Calculated properties

Within r2SCAN molecular dynamics, the recoil ejection of SiCl from the surface of Si(100)-(2×1) surface with one OH and one H per dimer (all OH on one side of the dimer row) after substitution of Cl for OH at 3.4 sites/nm² (kick along the outward normal to the group SiCl as a whole, which has 3 Si-Si bonds to the surface and whose Si lies 1.95 Å below the highest atom, 1.18 nm² cell at 0 K) (remark: this method missed its lab check on differences between elements' cohesive energies; the threshold for a recoil of one of its atoms alone could be quite different) is found to have a recoil energy threshold of 9.74 eV and a threshold recoil energy divided by the unrelaxed removal energy of 1.55.
The recoil ejection of Si(NH2) from the surface of rearranged amorphous Si3N4 with NH2 and NH groups (kick along the outward normal to the group Si(NH2) as a whole, which has 3 Si-N bonds to the surface and whose Si lies 2.25 Å below the highest atom, 1.16 nm² cell at 0 K) was studied in r2SCAN molecular dynamics (remark: not checked against measurements; a learned potential made the glass; the threshold for a recoil of one of its atoms alone could be quite different), where its threshold recoil energy (at which the Si leaves as Si(NH)(NH2)) equals 14.8 eV.